DFT results

| Crystal | Symmetry | Case | Functional | Remark | Result |
|---|---|---|---|---|---|
| InAu(110) slab | P4/mmm, no. 123 | 8.0 Å film | r²SCAN | - | mean density of states in a window of roughly ±0.2 eV centred on E_F 0.289 states/eV per atom |
| Si3C | R3m, no. 160 | - | RPBE | - | mean density of states in a window of roughly ±0.2 eV centred on E_F 0.183 states/eV per atom; average Fermi velocity 6.416 10⁵ m/s |
| Mg3Cd | - | (111) film, about 13 Å thick | PBE | - | mean density of states in a window of roughly ±0.2 eV centred on E_F 0.466 states/eV per atom |
| Ni2CoSi6(001) slab | Immm, no. 71 | 22.6 Å film | AM05 | - | mean density of states in a window of roughly ±0.2 eV centred on E_F 0.185 states/eV per atom |
| Ni2GeSi | P21/m | - | LDA | - | mean density of states in a window of roughly ±0.2 eV centred on E_F 0.309 states/eV per atom |
| TaNbP2 | Pmm2 | (010) surface, 14.9 Å film | PBEsol | - | mean density of states in a window of roughly ±0.2 eV centred on E_F 0.395 states/eV per atom |
| palladium ditelluride (PdTe2) | - | (10-10)-cut slab, about 11 Å thick, with Se for the outermost Te | WC | - | mean density of states in a window of roughly ±0.2 eV centred on E_F 0.525 states/eV per atom |
| nickel monosilicide (NiSi) | Pmmn, no. 59 | (001) slab, 9.4 Å film | PBE | - | mean density of states in a window of roughly ±0.2 eV centred on E_F 0.469 states/eV per atom |
| CuTi(11-20) slab | P-6m2, no. 187 | 6.6 Å film | PBEsol | - | mean density of states in a window of roughly ±0.2 eV centred on E_F 1.226 states/eV per atom |
| VNb2CN2(110) slab | I4/mmm, no. 139 | 6.5 Å film | PBEsol | - | mean density of states in a window of roughly ±0.2 eV centred on E_F 0.674 states/eV per atom |
| iron(II) chloride (FeCl2) | R-3m, no. 166 | isolated sheet, 3 layers | PBE | - | mean density of states in a window of roughly ±0.2 eV centred on E_F 0.847 states/eV per atom; near-E_F spin polarization -100 %; highest spin moment of any atom 3.409 Bohr magnetons |
| calcium disilicide (CaSi2) | - | (11-20)-cut slab, about 12 Å thick | PBEsol | - | mean density of states in a window of roughly ±0.2 eV centred on E_F 0.220 states/eV per atom |
| copper (Cu) | - | (110)-cut slab, about 9 Å thick, with Ni for the outermost Cu | LDA | doubtful | mean density of states in a window of roughly ±0.2 eV centred on E_F 0.905 states/eV per atom |
| AgAu4(001) slab | Immm, no. 71 | 7.4 Å film | r2SCAN+D3(BJ) | - | mean density of states in a window of roughly ±0.2 eV centred on E_F 0.272 states/eV per atom |
| Ni2B | I4/mcm | (100) surface, 7.4 Å film | WC | - | mean density of states in a window of roughly ±0.2 eV centred on E_F 0.695 states/eV per atom |
| Al12W(001) slab | Im-3, no. 204 | 11.3 Å film | PBE | - | mean density of states in a window of roughly ±0.2 eV centred on E_F 0.392 states/eV per atom |